Mg-Sc-Ag compound Mg4ScAg3 (space group Im-3m, cubic) / r²SCAN (remark: doubtful: the cell and its end members may not have kept one structure) / formation energy referenced to the Pm-3m phases of MgSc and MgAg: 119.1 meV per atom
Mg2ScAg (space group P4/mmm) / r2SCAN-L (remark: doubtful: the cell and its end members may not have kept one structure) / formation energy referenced to the Pm-3m phases of MgSc and MgAg: 34.55 meV per atom
Mg-Sc-Ag compound Mg4Sc3Ag (space group Im-3m, cubic) / HSE (remark: doubtful: it includes the strain energy of another functional's geometry) / formation energy referenced to the Pm-3m phases of MgSc and MgAg: 55.41 meV per atom